First-principles data

At the rev-vdW-DF2 level, RuF4 adsorbed on Al-terminated RuAl(100) shows a shortest bond from adsorbate Ru to surface Al of 2.73 Å, a shortest bond from adsorbate Ru to surface Ru of 3.03 Å, a shortest bond from adsorbate F to surface Al of 1.79 Å and a Ru-F bond length within the adsorbate of 2.11 Å.